Simulation summary

PET-OMat-S (machine-learned potential) run on Mo3Ni2 (space group C2/m) finished: Debye characteristic temperature from elastic data = 418.6 K
PET-OMAD-S (machine-learned potential) run on ordered PbTe0.5S0.5 (space group P4/mmm) finished: Debye characteristic temperature from elastic data = 181.1 K
SevenNet-0+D3(BJ) (machine-learned potential) run on YSc3In4Al4N12 (space group P3m1) finished: Debye characteristic temperature from elastic data = 538.2 K
r2SCAN meta-GGA run on BaNb2O6 (space group P-31m) finished: Debye characteristic temperature from elastic data = 357.6 K
PET-OMAD-S (machine-learned potential) run on SnGe3S6Se2 (space group R-3m) finished: Debye characteristic temperature from elastic data = 314.1 K
PET-OMat-S (machine-learned potential) run on LaPd3Pt2 (space group P6/mmm) finished: Debye characteristic temperature from elastic data = 248.1 K
DFT-LDA run on CoNiAl2 (space group P4/mmm) (remark: doubtful) finished: Debye characteristic temperature from elastic data = 515.8 K
PET-OMat-S (machine-learned potential) run on VMoCo4 (space group C2/m) finished: Debye characteristic temperature from elastic data = 462.3 K
MACE-MPA-0 (machine-learned potential) run on Al8C4SO3 (space group R3m) (remark: doubtful: it relaxed to a cell whose proportions differ from the given one's by over 8%) finished: Debye characteristic temperature from elastic data = 526.9 K
PBE+D3(BJ) run on Hf2ZrS4Te2 (space group C2/m) finished: Debye characteristic temperature from elastic data = 215.4 K
PET-MAD-S 1.6 (machine-learned potential) run on Mg2Zn2H5F3 (space group Cm) finished: Debye characteristic temperature from elastic data = 440.0 K
PET-MAD-S 1.6 (machine-learned potential) run on CdGa2S4 (space group Ama2) finished: Debye characteristic temperature from elastic data = 268.4 K; vs experiment: CdGa2S4 (phase not stated): Debye temperature 373 K (80 K, calorimetric, effective value from heat capacity at the stated temperature)
SevenNet-l3i5 (machine-learned potential) run on LaZnPt4 (space group Cmmm) finished: Debye characteristic temperature from elastic data = 204.1 K
rigid-ion Morse (force field) run on SnGeSi2O8 (space group P1) finished: Debye characteristic temperature from elastic data = 300.5 K
GGA-PBEsol run on Ga2AlInAsSb3 (space group Cm) (remark: doubtful) finished: Debye characteristic temperature from elastic data = 251.0 K
MACE-MPA-0+D3(BJ) (machine-learned potential) run on ordered Sb2S1.5Te1.5 (space group P2_1/m) finished: Debye characteristic temperature from elastic data = 119.9 K
GFN1-xTB (tight binding) run on ordered In0.75Ga0.25N (space group Pm) finished: Debye characteristic temperature from elastic data = 309.2 K
PET-OMAD-S (machine-learned potential) run on HfMoZrTi2N5 (space group Cm) finished: Debye characteristic temperature from elastic data = 566.4 K
SevenNet-l3i5 (machine-learned potential) run on Cd4SnSiO8 (space group P2/m) finished: Debye characteristic temperature from elastic data = 370.1 K
MACE-MPA-0 (machine-learned potential) run on Cd2TiSnO6 (space group R3) finished: Debye characteristic temperature from elastic data = 358.1 K
GGA-PBEsol run on Pb6SeSTe4 (space group Cmmm) finished: Debye characteristic temperature from elastic data = 190.3 K
MACE-MPA-0 (machine-learned potential) run on HfSnSiGeO8 (space group I-4m2) finished: Debye characteristic temperature from elastic data = 510.8 K
GGA-PBEsol run on AlGaS3 (space group R3c) finished: Debye characteristic temperature from elastic data = 454.3 K
GGA-PBEsol run on ordered GaP0.5As0.5 (space group Pmn2_1) finished: Debye characteristic temperature from elastic data = 374.6 K
RPBE run on ScAlN2 (space group P4/mmm) finished: Debye characteristic temperature from elastic data = 946.9 K
MACE-MPA-0 (machine-learned potential) run on Cu3Ni (space group Pm-3m) finished: Debye characteristic temperature from elastic data = 363.9 K
GGA-PBEsol run on ScInAlGaO6 (space group R3) finished: Debye characteristic temperature from elastic data = 610.4 K
PET-MAD-S 1.6 (machine-learned potential) run on In2Al5AsSb6 (space group Cm) finished: Debye characteristic temperature from elastic data = 253.2 K
MACE-MPA-0 (machine-learned potential) run on CaMg9FeCo (space group P-6m2) finished: Debye characteristic temperature from elastic data = 344.2 K
MACE-MPA-0 (machine-learned potential) run on ordered Sn0.75Si0.25O2 (space group C2) finished: Debye characteristic temperature from elastic data = 399.4 K
SevenNet-l3i5 (machine-learned potential) run on Ag2Sb2Te3Se (space group I4/mmm) finished: Debye characteristic temperature from elastic data = 174.9 K
MACE-MPA-0 (machine-learned potential) run on L10 CuNi finished: Debye characteristic temperature from elastic data = 396.3 K